First-principles data

Q: What does PBEsol ΔSCF on HSE06 geometries give for a Si atom (bonded to 3 C at 1.98 to 2.00 Å; 0.0 Å from the defect's centre; 0.5 Å into the 4H-SiC from the interface at the Si face (0001) of 4H-SiC) at a Si dangling bond (backed by three C) (charge -1; 0.5 Å into the 4H-SiC from the interface at the Si face (0001) of 4H-SiC) in a stack of model 2 of the polar SiO2/4H-SiC interfaces (remark: atoms' shifts narrowly missed their lab check; one small model of the interface; the frozen core made Si's shifts 12% too large in test molecules)?
A: The core-level Si 2p binding-energy shift (relative to the same atom without the defect) is -1.74 eV, the initial-state part of the Si 2p shift (relative to the same atom without the defect) is -1.32 eV and the final-state (screening) part of the Si 2p shift (relative to the same atom without the defect) is -0.42 eV.

Task: estimate the transition-state theory on rev-vdW-DF2//r²SCAN+rVV10 result for the reaction SiMe2(nOct)(NMe2) → C12H28NSi* + H* (by C-H scission; SiMe2(nOct)(NMe2) = (dimethylamino)dimethyl(octyl)silane) on clean Mo(110) surface (1.54 nm² cell, gas at 10 Pa) (remark: this method missed its lab check on sticking probabilities; crowded by its periodic images).
Answer: Arrhenius activation energy of the reaction from the adsorbed state (250 °C) 0.34 eV, log10 of the rate constant of the reaction from the adsorbed state in s⁻¹ (250 °C) 9.2, log10 of the reverse rate constant in s⁻¹ (250 °C) 2.9 and log10 of the reaction probability per collision (250 °C) 0.0

Q: What does scalar-relativistic r²SCAN give for an isolated neutral Ge–Sn atom pair (lowest electronic state found, classical scattering by the repulsive part of the potential, Ge striking Sn at rest, by laboratory energy) (remark: not checked against measurements)?
A: The nuclear stopping cross section (at 161 eV) is 341 eV Å², the nuclear stopping cross section (at 484 eV) is 663 eV Å², the nuclear stopping cross section (at 1612 eV) is 1240 eV Å² and the nuclear stopping cross section (at 4835 eV) is 1950 eV Å².

Task: estimate the HSE06 result for W_Ga near the a-SiO2/a-InGaZnO4 interface (model 2) (2.5 Å into the amorphous InGaZnO4 from interface 1) (remark: one site in one model; shallow levels aren't counted; includes a wider rearrangement of the stack).
Answer: stable charge across the gap of amorphous InGaZnO4 3 e

Task: estimate the DD-PBE0 on HSE06 geometries result for a defect pair of a Si atom occupying a Hf lattice site and an interstitial N atom in monoclinic HfO2 (space group P2_1/c, no. 14) (charge 0, spin 1/2, about C1 symmetry, nucleus: N with 1 O at 1.33 Å, 1 Si at 1.87 Å and 2 Hf at 2.32 to 2.77 Å, part of the defect and with the most spin) (remark: this charge is never the stable one).
Answer: isotropic ¹⁴N hyperfine coupling a 27.0 MHz, axial ¹⁴N hyperfine coupling b (A∥ = a + 2b) 37.4 MHz, quadrupole coupling eQVzz/h of ¹⁴N -5.21 MHz and net spin on the atom (in its Voronoi cell) 0.714 electrons

Q: What does r²SCAN ΔSCF on r²SCAN+rVV10 geometries give for a Hf atom (in C6H18HfN3; bonded to 3 N, and to 3 Rh of the surface) of the adsorbed product of the step Hf(NMe2)4 → Hf(NMe2)3* + NMe2* on clean Rh(111) surface (coverage 1.01 per nm²) (remark: not checked against measurements; the product may have lower forms; less sure for a transition metal in a compound)?
A: The core-level Hf 4f7/2 binding-energy shift (relative to Hf bonded to 4 N in gaseous Hf(NMe2)4, after adding the adsorbate-free surface's work function) is -0.08 eV, the initial-state part of the Hf 4f7/2 shift (relative to Hf bonded to 4 N in gaseous Hf(NMe2)4, after adding the adsorbate-free surface's work function) is 2.29 eV and the final-state (screening) part of the Hf 4f7/2 shift (relative to Hf bonded to 4 N in gaseous Hf(NMe2)4, after adding the adsorbate-free surface's work function) is -2.37 eV.

Task: estimate the r²SCAN on r²SCAN+rVV10 geometries result for a surface Al atom (bonded to 4 O, and to F of the adsorbate; 1.4 Å below the adsorbate-free surface's top heavy atom) beside reacted MoF6 (split into F5MoO (with O from the slab, with no bond to the surface) and F (on Al)) on OH-terminated amorphous Al2O3 (7.2 OH nm⁻²) (coverage 0.90 per nm²) (remark: one small patch, and a learned potential made the glass; the surface is metastable, as it has a lower form; includes a rearrangement of the slab; other products may be lower).
Answer: Bader charge of Al (ground state) 2.50 e and Bader charge of Al (with the core hole, counting its charge) 2.98 e

Q: What does HSE06 on r²SCAN geometries give for an O atom (bonded to 1 In and 2 Ga; 2.73 Å from the defect) at interstitial H (charge +1; as a hydroxyl; nearest metals In at 2.6 Å, Ga at 2.6 Å, In at 2.6 Å, Ga at 2.6 Å and In at 2.9 Å) in amorphous In-Ga-Zn oxide (In:Ga:Zn = 2:1:1) (remark: such values missed their lab check; a learned potential made the glass; includes a lasting rearrangement of the glass)?
A: The quadrupole coupling C_Q of ¹⁷O is 5.44 MHz.

Q: What does PBE0-D3(BJ)//ωB97X-D3(BJ) give for gaseous FeBr(CO)2 (name: bromodicarbonyliron) (remark: not checked against measurements; a ground state's spin is unsure)?
A: The vertical ionization energy is 8.25 eV, the adiabatic ionization energy is 7.86 eV, the vertical electron affinity is 1.63 eV and the adiabatic electron affinity is 2.10 eV.

Q: What does transition-state theory on r²SCAN+rVV10 give for a single Co adatom on Cu(110) (remark: this method missed its lab check on barriers; the prefactor is assumed, and may be tenfold off)?
A: The rate per path of exchange with a surface atom (25 °C) is 3.8e+06 s⁻¹, the rate per path of exchange with a surface atom (100 °C) is 6.3e+07 s⁻¹, the rate per path of exchange with a surface atom (250 °C) is 1.5e+09 s⁻¹ and the rate per path of exchange with a surface atom (400 °C) is 8.9e+09 s⁻¹.

Q: What does r²SCAN give for Ca/Mo co-doped tetragonal ZrO2 (P42/nmc) with 3.12% Ca and 3.12% Mo on the cation sites (stress-free, one quasi-random Zr30CaMoO64 cell) (remark: not checked against measurements)?
A: The shortest edge of the pseudocubic cell is 5.101 Å, the middle edge of the pseudocubic cell is 5.109 Å and the longest edge of the pseudocubic cell is 5.229 Å.

Task: estimate the PBEsol + defect scattering theory result for an interstitial In atom in CoSi2 (space group Fm-3m, no. 225) (remark: not checked against measurements; may not be converged with the cell's size).
Answer: residual resistivity in the dilute limit 8.40 μΩ cm per at.%